First-principles data

Calculations on aluminum- and vanadium-doped TiO$_2$ anatase (1 Al and 1 V in place of titanium in 16 formula units) (lowest-energy configuration found, zero stress, SG Pm, ideal anatase axes a ≤ b, single-domain, 0 K, strain held fixed) with LDA (remark: the same calculation in r2SCAN+rVV10 missed its lab check; the cell is polar, so this may be a frozen ferroelectric's response) yield a permittivity between fields of ±1 MV/cm (along a) of 52.2, a polarization induced by 1 MV/cm (along a) of 4.53 μC/cm² and an energy density stored at 1 MV/cm (along a) of 2.25 J/cm³.
With r2SCAN-D4/SMD//B3LYP-D4, we obtain for the wet-etch step in which aqueous F⁻ breaks the Sn-O bond of the SnO$_2$ cluster model Sn(OH)$_3$-OSn(OH)$_3$ (4 extra explicit H2O, [etchant] = 1 M, incoming ligand coordinates to the metal first) (remark: this method missed its lab check; the metal has fewer neighbors than in many solids, so may react far more easily than its film; the metal may hold too few waters; ωB97M-V's barriers on metals are below measured ones; forms with a further bridge, which can be much lower, were left out) a Gibbs energy barrier at 25 °C (largest rise from the reactants or any minimum reached first) of 56.1 kJ/mol and a log10 of the Eyring rate per bond in s⁻¹ (25 °C, 1 mol/L of etchant) of 3.0.
Calculations on CHCHCHC on Al/Cu-terminated η2-CuAl(001) (axis setting b < c < a) with rev-vdW-DF2 (remark: this method missed its lab check) yield a formation energy (against CH4(g) and H2(g)) of 5.22 eV.
Calculations on As on Ga's site next to Be on Ga's site in zinc-blende GaAs (F-43m) (charge +1, Cs symmetry, local vibrational mode: the highest of 3) with PBEsol at r2SCAN's lattice yield a harmonic wavenumber (64-site cell, one k-point) of 511 cm-1.
Calculations on the dissociation of adsorbed SiH$_3$CH$_3$ into adsorbed CH$_3$ and SiH$_3$ on Si-terminated Mo$_3$Si(110) with 5.9 preadsorbed I atoms per nm² (surface cell area 1.35 nm²) with RPBE//rev-vdW-DF2 (remark: an adsorbed state may be short-lived; the layer rearranges into a higher form than its reference, and a lower one may exist) yield a reverse activation barrier from the separately adsorbed products of 0.24 eV.
With r2SCAN+rVV10, we obtain for the band of the symmetric N-H stretch of weakly hydrogen-bonded NH2 bonded to Si (2 modes per cell) at the reacting site after the step N-H* + HfCl4 → N-HfCl3* + HCl on α-cristobalite SiO2(101) with 4.9 NH2 per nm² (1.6 nm² cell) (remark: one of several forms of this termination; the product may have lower forms) a mean length of the stretching bonds of 1.015 Å, a Cartesian force constant between the bond's two atoms (along the bond) of 41.0 eV/Å² and a hydrogen-bond length from H to N of 2.53 Å.
Calculations on HfCp(NMe2)3 adsorbed on θ-TaN(0001), with a full layer of NH in the places of the next N (1.12 intact molecules per nm²) with r2SCAN+rVV10 (remark: not checked against measurements; an idealized termination) yield an adsorption energy (negative if bound) of -0.98 eV.
Calculations on the etch step *Al + *OH + HCl(g) → *Al-Cl + H2O(g) (HCl turning OH into H2O; once the site has reacted with 1 HCl) on adsorbate-free (1$\bar{1}$02) surface of alpha-phase Al$_2$O$_3$ (1.22 nm² surface cell) with r2SCAN+rVV10 (remark: the saddle covers only a later part of the step) yield a zero-point correction to the activation barrier (from the adsorbed state) of -0.05 eV and a zero-point correction to the transition-state energy (relative to the separated reactants) of 0.01 eV.
With ωB97X-D3(BJ), we obtain for the gas-phase protolysis MoH2Cp2 + H2O2 → MoH(OOH)Cp2 + H2 a reaction entropy at 298 K and 1 bar of -44.7 J/(mol K) and a zero-point contribution to the reaction enthalpy of -17.8 kJ/mol.
Calculations on V$_{O}$–Sn$_{In}$ in bixbyite indium oxide (No. 206) (In site type: 6 × O at mean 2.19 Å, spin polarization 0 μB at q = +3 and 1 μB at q = +2) with DD-r2SCAN (remark: one charge is never the lowest (negative U); the pair isn't bound at some charges; such values missed their lab check) yield a vertical photoionization energy (electron release from charge +2) of 1.56 eV.
With PBEsol on r2SCAN geometries, we obtain for an In$_{C}$ center in hafnium carbide (No. 225) (remark: not checked against measurements) a solution energy (against bulk In and diamond) of 6.36 eV.
Calculations on the Si–N bond-breaking reaction between H$_2$PO$_4$⁻ and a cluster mimicking silicon nitride (Si(NH$_2$)F$_2$-NHSiH$_3$) under aqueous conditions (3 additional explicit H₂O, etchant at 1 mol L⁻¹, associative reaction path) with LC-ωPBE-D3(BJ)/SMD//B3LYP-D4 (remark: this method missed its lab check) yield a Gibbs energy of the third intermediate relative to the separated reactants (adduct, 25 °C) of -28.2 kJ/mol, a Gibbs energy of the fourth transition state relative to the separated reactants (2 H transfers, 25 °C) of -28.2 kJ/mol, a Gibbs energy of the fourth intermediate relative to the separated reactants (adduct, 25 °C) of -66.9 kJ/mol, a Gibbs energy of the fifth transition state relative to the separated reactants (Si-N breaks, 25 °C) of -29.3 kJ/mol and a Gibbs energy of the product complex relative to the separated reactants (25 °C) of -60.8 kJ/mol.